Simulation summary

When the gas-phase dissociative ionization e⁻ + In(CH2Ph)Cl2 → InCl2⁺ + CH2Ph + 2 e⁻ is calculated with B2GP-PLYP-D3(BJ)//ωB97X-D3(BJ) (remark: not checked against measurements; spin-contaminated), the thermochemical threshold energy at 0 K is 10.45 eV.
When the formation of the BH2(AsH3)⁺/H⁻ ion pair in electron collisions with free BH3(AsH3) molecules is calculated with B2GP-PLYP-D3(BJ)//ωB97X-D3(BJ) (remark: not checked against measurements), the thermochemical threshold energy at 0 K is 9.90 eV.
We ran r2SCAN-D4//ωB97X-D3(BJ) on the gas-phase abstraction RuCl4 + SiH3 → RuCl3 + SiH3Cl (remark: the same calculation in ωB97M-V missed its lab check on transition metals' reaction enthalpies; a ground state's spin is unsure) and found that its reaction enthalpy at 298 K is -192.0 kJ/mol.
We ran ωB97M-V//ωB97X-D3(BJ) on gaseous Me-amd⁺ (singlet, rearranged, cation of: the neutral radical of the N,N'-dimethylacetamidinato ligand) and found that its electronic energy of the triplet relative to the singlet is 0.53 eV.
When the isolated neutral Mn–Re diatomic system (collision: head-on, energy: CM frame, electronic state: lowest found) is calculated with scalar-relativistic ωB97M-V (remark: not checked against measurements; lacks spin-orbit coupling, which matters here), the distance of closest approach (at 1 eV) is 2.076 Å, the distance of closest approach (at 3 eV) is 1.765 Å, the distance of closest approach (at 10 eV) is 1.467 Å, the distance of closest approach (at 30 eV) is 1.269 Å and the distance of closest approach (at 100 eV) is 1.047 Å.
When Hf0.5Zr0.5O2 in the tetragonal P42/nmc structure with Mg replacing 3.12% of the cations, charge-balanced by vacancies on 1.56% of the O sites (epitaxially strained to the (111) plane of the polar phase at +2% biaxial strain, in its own lowest-energy orientation, single Zr16Hf15MgO63 SQS) is calculated with LDA (remark: the same calculation in r2SCAN+rVV10 missed its lab check; the tetragonal cell is distorted, and is tetragonal only on average), the mean static permittivity (at fixed strain) is 28.1, the static permittivity normal to the film (at fixed strain, with its fourfold axis at about 55° to the film's normal) is 26.4, the lowest principal static permittivity (at fixed strain) is 20.8, the middle principal static permittivity (at fixed strain) is 30.4 and the highest principal static permittivity (at fixed strain) is 33.2.
When fluorite AuAl2(110) with a flat, clean surface (primitive surface cell) is calculated with PBEsol+SOC + Boltzmann transport (remark: the same calculation in r2SCAN missed its lab check on pure metals; the bare face reconstructs in a wider cell), the diffuseness 1 - p of electron scattering (share of drift momentum lost, 0 if specular) is 0.225, the added resistivity times thickness per surface of a thick film (averaged over current directions) is 4.49 μΩ cm nm, the added resistivity times thickness per surface of a thick film (current along [1-10]) is 2.23 μΩ cm nm, the added resistivity times thickness per surface of a thick film (current along [001]) is 6.72 μΩ cm nm, the diffuseness 1 - p of electron scattering (share of drift momentum lost, 0 if specular) (before relaxation) is 0.224 and the added resistivity times thickness per surface of a thick film (if it were fully diffuse) is 19.94 μΩ cm nm.
We ran r2SCAN on an O atom (bonded to 3 In and 1 Zn at 2.14 to 2.25 Å) in amorphous In-Ga-Zn oxide (In:Ga:Zn = 5:1:6) (defect-free, quenched sample 2) (remark: such values missed their lab check; a learned potential made the glass; the sign means little, as η is near 1) and found that its quadrupole coupling C_Q of ¹⁷O is -1.68 MHz and its field-gradient asymmetry η is 0.93.
When the reaction O-H* + MoOF4 → O-MoOF3* + HF at a full inhibitor layer of bis(dimethylamino)dimethylsilane (bound by SiMe2(NMe2)2 + H* → SiC4H12N* + C2H7N; 1.8 per nm²) on amorphous Al2O3 surface bearing 7.2 OH groups per nm² (1.11 nm² periodic slab, gas held at 10 Pa) is calculated with transition-state theory on r2SCAN+rVV10 (remark: not checked against measurements; a higher saddle may lie on the way; one patch of a glass that a learned potential made; the slab has a lower form; with estimated vibrations), the log10 of the net rate per site in s⁻¹, ignoring competing reactions (250 °C) is 4.2, the log10 of the net rate per site in s⁻¹, ignoring competing reactions (400 °C) is 4.2 and the log10 of the net rate per site in s⁻¹, ignoring competing reactions (550 °C) is 4.1.
When the elementary step CH2C(C)CCCH* + * → CH2C(C)C* + CHC* on Ru(10-15) is calculated with harmonic transition-state theory on optB88-vdW//rev-vdW-DF2 (remark: the same calculation in rev-vdW-DF2 missed its lab check on barriers), the log10 of the forward rate constant in s⁻¹ (200 °C) is 1.7, the log10 of the forward rate constant in s⁻¹ (300 °C) is 3.7, the log10 of the forward rate constant in s⁻¹ (400 °C) is 5.0 and the log10 of the backward rate constant in s⁻¹ (300 °C, per site at unit coverages) is -2.1.
We ran HSE06 on r2SCAN geometries on an O atom (bonded to 2 In and 2 Zn; 3.69 Å from the defect) at an O vacancy (charge 0; the missing O was bonded to 3 In and 1 Zn; nearest metals Zn at 1.6 Å, In at 2.0 Å, In at 2.3 Å, In at 2.5 Å and Zn at 3.0 Å) in a-InGaZnO4 (remark: such values missed their lab check; a learned potential made the glass) and found that its quadrupole coupling C_Q of ¹⁷O is -3.25 MHz.
We ran ωB97X-D3(BJ) on gaseous WCl2Br3⁻ (triplet, anion of: tribromodichlorotungsten) and found that its lowest Hirshfeld spin population on one Br atom is 0.06 and its highest Hirshfeld spin population on one Br atom is 0.12.
We ran r2SCAN+rVV10//rev-vdW-DF2 on TiI3* → TiI2* + I* on the Si-terminated C54-TiSi2(111) surface (remark: this method puts whole depositions too far uphill) and found that its reaction energy (each species adsorbed separately) is 0.16 eV.
When slip by [10-1] on (101) in Sn (tin) (I4_1/amd) is calculated with LDA on r2SCAN geometries (remark: not checked against measurements), the unstable stacking fault energy (relaxed only along the normal) is 374 mJ/m².
We ran LAK on r2SCAN geometries on an In atom (bonded to 5 O; 3.60 Å from the defect) at interstitial H (charge -1; as H on metal; nearest metals Zn at 1.6 Å, In at 2.1 Å, In at 3.1 Å, In at 3.6 Å and Zn at 3.6 Å) in amorphous In-Zn oxide (In:Zn = 2:1) (remark: such values missed their lab check, which had only other elements; a learned potential made the glass; usually not the lowest form at this charge) and found that its quadrupole coupling C_Q of ¹¹⁵In is -190 MHz.
We ran transition-state theory on rev-vdW-DF2//r2SCAN+rVV10 on tetraisopropoxohafnium adsorbed on a full inhibitor layer of butanethiol (bound by BuSH → C4H9* + S* + ½ H2; 2.7 per nm²) on bare W(110) (1.48 nm² cell, gas at 10 Pa) (remark: not checked against measurements; its electronic state is in doubt; with estimated vibrations) and found that its log10 of the equilibrium fractional coverage by the intact molecule, ignoring reactions (250 °C) is -8.1.